Calculated properties

Sb2SeTe2, sheet, +0.75% uniaxial strain along a shortest lattice vector
functional: DFT-r2SCAN
computed E_g: 0.9 eV

Fe2GeS2Se (Pc), -0.8% uniaxial strain along [001]
functional: DFT-PBEsol
longest S–X distance (X = first-shell neighbor): 2.372 Å
mean ε_trans: 0.126 %

rhombohedral CdZrO3 (R3c), +1.5% strain applied along the [1-100] axis
functional: DFT-PBEsol
volume per atom: 13 Å^3/atom

cubic TaCo2Sn (Fm-3m)
functional: DFT-r2SCAN
magnetization M: 0.8 μB per atom

orthorhombic BSi2N (Pmm2)
functional: DFT-PBEsol
density of states within about 0.2 eV of the Fermi energy: 0.178 states/eV per atom
mean Fermi velocity ⟨v_F⟩: 8.165 10⁵ m/s

trigonal Mg2HgCo3O6 (P3m1)
functional: DFT-PBE
volumetric mass density: 6.741 g/cm3
mean NN distance: 2.071 Å
unit-cell parameter a: 2.970 Å
unit-cell parameter c: 16.84 Å
average Hg-site bond length (6 nearest neighbors): 2.793 Å

orthorhombic CuInSe2 (Pmn2_1)
functional: DFT-PBE
unit-cell parameter a: 4.192 Å
unit cell dimension b: 8.368 Å
unit-cell parameter c: 5.843 Å
volumetric mass density: 5.449 g/cm3
mean NN distance: 2.489 Å
shortest Se nearest-neighbour distance: 2.428 Å
experiment: CuInSe2 (chalcopyrite, I-42d): density 5.77 g/cm³

cubic perovskite PbSnO3 (Pm-3m), at 7.5 GPa
functional: DFT-r2SCAN
unit-cell parameter a: 4.022 Å
volumetric mass density: 9.545 g/cm3
mean NN distance: 2.177 Å
shortest Sn nearest-neighbour distance: 2.011 Å
longest Sn–X distance (X = first-shell neighbor): 2.011 Å
dilatation ΔV/V: -3.916 %
experiment: PbSnO3 (phase not stated) at ambient pressure: density 8.1 g/cm³

tetragonal LaAlO3 (I4/mcm)
functional: DFT-PBE
computed E_g: 3.4 eV
experiment: LaAlO3 (perovskite, R-3c): band gap 5.6 eV

SnGeTe2 (Cm), +0.75% biaxial strain in the (001) plane
functional: PBE0
computed E_g: 1.1 eV

hexagonal ordered W0.5Mo0.5Te2 (P-6m2), at p = 4.5 GPa
functional: r2SCAN+rVV10
lowest q = 0 optical phonon frequency ν_opt (minus sign if imaginary): 34.53 cm-1

hexagonal CoNi4Cu5 (P-6m2), -1.5% (0001) biaxial strain
functional: EAM (force field)
volume per atom: 11 Å^3/atom

MgZnPI, ultrathin sheet, uniaxial ΔL/L_0 = +3% along the in-plane direction orthogonal to a shortest lattice vector
functional: DFT (LDA)
lowest q = 0 optical phonon frequency ν_opt (minus sign if imaginary): 26.58 cm-1

orthorhombic Cu2AlGaO4 (Imm2), -1% (001) biaxial strain
functional: DFT-r2SCAN
unit-cell parameter a: 2.877 Å
unit cell dimension b: 22.55 Å
unit-cell parameter c: 5.083 Å
volumetric mass density: 5.798 g/cm3
mean NN distance: 1.866 Å
shortest Cu nearest-neighbour distance: 1.840 Å

HgZnTe2 (R3m), +1.2% biaxial strain in the (0001) plane
functional: DFT-PBEsol
remark: without LO-TO splitting
highest optical phonon frequency at Γ: 172 cm-1

trigonal WMoSeTe3 (P3m1)
functional: r2SCAN+rVV10
computed lowest direct band-gap energy E_dir: 0.737 eV